Simulation summary

crystal	symmetry	system	method	remark	²⁹Si HFC A_xx (principal value of smallest magnitude) [MHz]	²⁹Si A-tensor principal component of second-largest magnitude [MHz]	largest-magnitude principal component of A(²⁹Si) [MHz]
diamond cubic silicon	No. 227	Rh_Si, charge 0, spin 1/2, about C3v symmetry, nucleus: Si with 1 Rh at 2.30 Å and 3 Si at 2.35 to 2.39 Å, 3.9 Å from the atom with the most spin, mean of 3 alike	HSE	sensitive to the k-mesh; the isotropic part lacks core polarization	-0.67	-2.29	-9.34